parallel-plate capacitor of wurtzite-type Al0.67Sc0.33N(0001) with both Pt(111) plates grounded, 8 cation planes thick, ordered alloy with zigzag chains of the rarer cation, fcc Pt strained to fit the film, abrupt single-domain model, with 1/3 N removed and 1/3 O added for each outermost cation at its top interface, polarized away from the top interface by RPBE on r2SCAN+rVV10 geometries (remark: not checked against measurements) => E_z in the film (+z along the out-of-plane polarization) 1.0 MV/cm
SrRuO3(001)/wz-AlN(0001)/SrRuO3(001) heterostructure in short circuit with RuO2 electrode termination at both interfaces, 8 cation planes thick, cubic perovskite SrRuO3 strained to fit the film, single domain by PBEsol on r2SCAN+rVV10 geometries (remark: not checked against measurements; an electrode reconstructed; an interface reacted; sensitive to spin) => E_z in the film (+z along the out-of-plane polarization) -4.3 MV/cm
MFM capacitor of tetragonal (P4mm) BaTiO3 (001) with its Ru-terminated RuAl(001) top and bottom electrodes shorted, 16 cation planes thick, ending in TiO2 below and BaO above, CsCl-type RuAl strained to fit the film, abrupt single-domain model, polarized toward the top interface by LDA on r2SCAN+rVV10 geometries (remark: not checked against measurements; the electrode is strained by up to 5.9%; carriers spilled into the film in r2SCAN+rVV10, so barriers and fields reflect a pinned band edge, not the interface) => E_z in the film (+z along the out-of-plane polarization) -2.0 MV/cm
parallel-plate capacitor of wurtzite-type GaN(0001) with both Pt(111) plates grounded, 8 cation planes thick, fcc Pt strained to fit the film, abrupt single-domain model by PBEsol on r2SCAN+rVV10 geometries (remark: not checked against measurements) => E_z in the film (+z along the out-of-plane polarization) 0.4 MV/cm
hexagonal wurtzite Al0.67Sc0.33N(0001) slab between the Ti-terminated (111) surfaces of two TiN electrodes shorted together, 8 cation planes thick, ordered alloy with zigzag chains of the rarer cation, at -1% biaxial strain, rock-salt TiN strained to fit the film, abrupt single-domain model by PBEsol on r2SCAN+rVV10 geometries (remark: not checked against measurements; the electrode is strained by up to 6.5%) => E_z in the film (+z along the out-of-plane polarization) 5.7 MV/cm
a shorted capacitor of tetragonal (P4mm) PbTiO3 (001) between SrO-ended SrRuO3(001) electrodes, 17 cation planes thick, ending in TiO2, cubic perovskite SrRuO3 strained to fit the film, abrupt single-domain model, with Hf in place of all the outermost cations at its top interface, polarized toward the top interface by r2SCAN+rVV10 (remark: not checked against measurements; sensitive to spin; a band edge is near the Fermi level in r2SCAN+rVV10, so carriers may spill into the film) => E_z in the film (+z along the out-of-plane polarization) -4.6 MV/cm
(001)-oriented polar orthorhombic Hf0.5Zr0.5O2 film (space group Pca2_1) between two short-circuited VN(110) electrodes, 8 cation planes thick, ordered alloy, rock-salt VN strained to fit the film, single domain, polarization counted from cubic fluorite by PBEsol on r2SCAN+rVV10 geometries (remark: not checked against measurements; the electrode is strained by up to 6.4%; an electrode reconstructed; an interface reacted) => E_z in the film (+z along the out-of-plane polarization) -1.6 MV/cm
polar o-phase (Pca21) HfO2 (111) layer between two grounded Cu (111) contacts, 6 cation planes thick, fcc Cu strained to fit the film, abrupt single-domain model, polarization counted from cubic fluorite by RPBE on r2SCAN+rVV10 geometries (remark: not checked against measurements; the electrode is strained by up to 6.2%; an electrode reconstructed) => E_z in the film (+z along the out-of-plane polarization) -1.0 MV/cm
MFM capacitor of tetragonal (P4mm) KNbO3 (001) with its TiN(001) top and bottom electrodes shorted, 17 cation planes thick, ending in NbO2, rock-salt TiN strained to fit the film, abrupt single-domain model by TASK on r2SCAN+rVV10 geometries (remark: not checked against measurements; the electrode is strained by up to 6.0%; sensitive to the k-mesh; carriers spilled into the film in r2SCAN+rVV10, so barriers and fields reflect a pinned band edge, not the interface) => E_z in the film (+z along the out-of-plane polarization) -0.1 MV/cm
ferroelectric o-phase (Pca21) Hf0.5Zr0.5O2 (001) layer between two grounded Mo (110) contacts, 8 cation planes thick, ordered alloy, at -2% biaxial strain, bcc Mo strained to fit the film, abrupt single-domain model, polarization counted from cubic fluorite by LDA on r2SCAN+rVV10 geometries (remark: not checked against measurements) => E_z in the film (+z along the out-of-plane polarization) 0.4 MV/cm
a shorted capacitor of tetragonal (P4mm) PbTiO3 (001) between Pt(001) electrodes, 17 cation planes thick, ending in TiO2, fcc Pt strained to fit the film, abrupt single-domain model, with Hf in place of all the outermost cations at its top interface, polarized toward the top interface by PBEsol on r2SCAN+rVV10 geometries (remark: not checked against measurements; a band edge may be pinned at the Fermi level) => E_z in the film (+z along the out-of-plane polarization) 1.6 MV/cm
a shorted capacitor of polar (Pca21) HfO2 (001) between Co-ended CoSi2(001) electrodes, 8 cation planes thick, fluorite-type CoSi2 strained to fit the film, abrupt single-domain model, polarization counted from cubic fluorite by PBEsol in Quantum ESPRESSO on r2SCAN+rVV10 geometries (remark: not checked against measurements; the electrode is strained by up to 5.6%) => E_z in the film (+z along the out-of-plane polarization) 6.6 MV/cm
a shorted capacitor of polar (Pca21) Hf0.5Zr0.5O2 (111) between Ru(0001) electrodes, 6 cation planes thick, ordered alloy, hcp Ru strained to fit the film, abrupt single-domain model, polarization counted from cubic fluorite, with 1/2 O removed for each outermost cation at its top interface, polarized toward the top interface by TASK on r2SCAN+rVV10 geometries (remark: not checked against measurements) => E_z in the film (+z along the out-of-plane polarization) -1.3 MV/cm
a shorted capacitor of polar (Pca21) Hf0.5Zr0.5O2 (001) between W(110) electrodes, 8 cation planes thick, ordered alloy, bcc W strained to fit the film, abrupt single-domain model, polarization counted from cubic fluorite, with 1/2 O removed and 1/2 F added for each outermost cation at its top interface, polarized toward the top interface by TASK on r2SCAN+rVV10 geometries (remark: not checked against measurements) => E_z in the film (+z along the out-of-plane polarization) 0.9 MV/cm
short-circuited thin-film capacitor of (001)-oriented P4mm BaTiO3 contacted by the SrO planes of two SrRuO3(001) electrodes, 17 cation planes thick, ending in TiO2, at -1% biaxial strain, cubic perovskite SrRuO3 strained to fit the film, abrupt single-domain model by PBEsol on r2SCAN+rVV10 geometries (remark: not checked against measurements; sensitive to spin; a band edge is near the Fermi level in r2SCAN+rVV10, so carriers may spill into the film) => E_z in the film (+z along the out-of-plane polarization) -2.7 MV/cm
parallel-plate capacitor of wurtzite-type AlN(0001) with both Mo(110) plates grounded, 12 cation planes thick, bcc Mo strained to fit the film, abrupt single-domain model by r2SCAN+rVV10 (remark: not checked against measurements) => E_z in the film (+z along the out-of-plane polarization) 2.4 MV/cm
hexagonal wurtzite AlN(0001) slab between the N-terminated (111) surfaces of two TiN electrodes shorted together, 8 cation planes thick, rock-salt TiN strained to fit the film, abrupt single-domain model by LDA on r2SCAN+rVV10 geometries (remark: not checked against measurements; an electrode reconstructed; sensitive to the k-mesh) => E_z in the film (+z along the out-of-plane polarization) 2.1 MV/cm
hexagonal wurtzite ZnO(0001) slab between the Si-terminated (111) surfaces of two CoSi2 electrodes shorted together, 8 cation planes thick, fluorite-type CoSi2 strained to fit the film, abrupt single-domain model by RPBE on r2SCAN+rVV10 geometries (remark: not checked against measurements; an electrode reconstructed; carriers spilled into the film in r2SCAN+rVV10, so barriers and fields reflect a pinned band edge, not the interface) => E_z in the film (+z along the out-of-plane polarization) 4.7 MV/cm
orthorhombic (Pca2_1) ZrO2(001) ferroelectric capacitor with Ta-terminated TaC(111) electrodes at zero bias, 8 cation planes thick, rock-salt TaC strained to fit the film, abrupt single-domain model, polarization counted from cubic fluorite by LDA on r2SCAN+rVV10 geometries (remark: not checked against measurements) => E_z in the film (+z along the out-of-plane polarization) 3.0 MV/cm
a shorted capacitor of wurtzite AlN (0001) between W(110) electrodes, 8 cation planes thick, bcc W strained to fit the film, abrupt single-domain model by TASK on r2SCAN+rVV10 geometries (remark: not checked against measurements) => E_z in the film (+z along the out-of-plane polarization) 5.1 MV/cm
MFM capacitor of tetragonal (P4mm) PbTiO3 (001) with its Ir-terminated IrAl(001) top and bottom electrodes shorted, 17 cation planes thick, ending in PbO, CsCl-type IrAl strained to fit the film, abrupt single-domain model by r2SCAN+rVV10 (remark: not checked against measurements; the electrode is strained by up to 8.3%; sensitive to the k-mesh) => E_z in the film (+z along the out-of-plane polarization) 0.0 MV/cm
orthorhombic (Pca2_1) HfO2(001) ferroelectric capacitor with N-terminated TaN(111) electrodes at zero bias, 8 cation planes thick, rock-salt TaN strained to fit the film, abrupt single-domain model, polarization counted from cubic fluorite by r2SCAN+rVV10 (remark: not checked against measurements; an electrode reconstructed) => E_z in the film (+z along the out-of-plane polarization) 8.7 MV/cm
short-circuited Hf(0001)/wurtzite AlN(0001)/Hf(0001) capacitor, 8 cation planes thick, hcp Hf strained to fit the film, single domain by self-consistent HSE06 on r2SCAN+rVV10 geometries (remark: not checked against measurements; an interface reacted; a hybrid is unreliable in the metal) => E_z in the film (+z along the out-of-plane polarization) 2.0 MV/cm
a shorted capacitor of polar (Pca21) Hf0.5Zr0.5O2 (111) between W-ended WN(0001) electrodes, 6 cation planes thick, ordered alloy, NiAs-type WN strained to fit the film, abrupt single-domain model, polarization counted from cubic fluorite by PBEsol on r2SCAN+rVV10 geometries (remark: not checked against measurements) => E_z in the film (+z along the out-of-plane polarization) 3.9 MV/cm
W(110)/HfO2(100)/W(110) heterostructure in short circuit with HfO2 in the P42/nmc phase, 8 cation planes thick, clamped to the polar phase's lattice, pseudocubic indices, fourfold axis in the plane along the polar phase's long axis, bcc W strained to fit the film, abrupt single-domain model by TASK on r2SCAN+rVV10 geometries (remark: not checked against measurements) => out-of-plane electric field strength in the film 0.0 MV/cm
MFM capacitor of tetragonal (P4mm) KNbO3 (001) with its Ir-terminated IrAl(001) top and bottom electrodes shorted, 17 cation planes thick, ending in KO, CsCl-type IrAl strained to fit the film, abrupt single-domain model by RPBE on r2SCAN+rVV10 geometries (remark: not checked against measurements; the electrode is strained by up to 6.1%; sensitive to the k-mesh; carriers spilled into the film in r2SCAN+rVV10, so barriers and fields reflect a pinned band edge, not the interface) => E_z in the film (+z along the out-of-plane polarization) -2.3 MV/cm
wurtzite-structured GaN(0001) thin film with nitrogen-terminated MoN(0001) top and bottom electrodes shorted together, 8 cation planes thick, NiAs-type MoN strained to fit the film, abrupt single-domain model by LDA on r2SCAN+rVV10 geometries (remark: not checked against measurements; an electrode reconstructed; carriers spilled into the film in r2SCAN+rVV10, so barriers and fields reflect a pinned band edge, not the interface) => E_z in the film (+z along the out-of-plane polarization) 11.9 MV/cm
parallel-plate capacitor of wurtzite-type AlN(0001) with both Al(111) plates grounded, 6 cation planes thick, fcc Al strained to fit the film, abrupt single-domain model by PBEsol on r2SCAN+rVV10 geometries (remark: not checked against measurements; the film is so thin that its interfaces distort its middle; an electrode reconstructed) => E_z in the film (+z along the out-of-plane polarization) 0.7 MV/cm
short-circuited Cr(001)/PbTiO3(001)/Cr(001) capacitor with a tetragonal P4mm film, 17 cation planes thick, ending in TiO2, bcc Cr strained to fit the film, abrupt single-domain model by LDA on r2SCAN+rVV10 geometries (remark: not checked against measurements; carriers spilled into the film in r2SCAN+rVV10, so barriers and fields reflect a pinned band edge, not the interface) => E_z in the film (+z along the out-of-plane polarization) -1.3 MV/cm
ferroelectric o-phase (Pca21) ZrO2 (001) layer between two grounded Ag (111) contacts, 8 cation planes thick, fcc Ag strained to fit the film, abrupt single-domain model, polarization counted from cubic fluorite by TASK on r2SCAN+rVV10 geometries (remark: not checked against measurements; the electrode is strained by up to 5.3%) => E_z in the film (+z along the out-of-plane polarization) -0.4 MV/cm
a shorted capacitor of wurtzite Al0.75Y0.25N (0001) between Ta-ended TaN(111) electrodes, 8 cation planes thick, ordered alloy with zigzag chains of the rarer cation, rock-salt TaN strained to fit the film, abrupt single-domain model by LDA on r2SCAN+rVV10 geometries (remark: not checked against measurements; the electrode is strained by up to 7.8%; an electrode reconstructed) => E_z in the film (+z along the out-of-plane polarization) 2.1 MV/cm
shorted capacitor of wurtzite Al0.67Sc0.33N (0001) on Ti-ended TiN(111) and under Ru(0001), 8 cation planes thick, ordered alloy with zigzag chains of the rarer cation, rock-salt TiN and hcp Ru strained to fit the film, abrupt single-domain model, polarized toward the top interface by RPBE on r2SCAN+rVV10 geometries (remark: not checked against measurements; the bottom electrode is strained by up to 5.6%) => E_z in the film (+z along the out-of-plane polarization) 5.0 MV/cm